Simulation summary

Formula, Symmetry, Case, Functional, Remark, Result, experiment
AgInTe2, I-42d, -, DFT-PBEsol, -, E_f -0.22 eV atom⁻¹, formation enthalpy -123 kJ/mol
LuIn2GaO6, R3, -, DFT (r2SCAN), -, E_f -2.36 eV atom⁻¹, -
CdHg₂Te₃, C2, -1.5% uniaxial strain along [100], DFT (LDA), doubtful: it relaxed to a cell whose proportions differ from the given one's by over 8%, cell volume per atom 29.0 A^3/atom, -
beta-sodium tetrathioantimonate, -, at 2 GPa, PBEsol+D3(BJ), -, calculated Eg 1.80 eV, -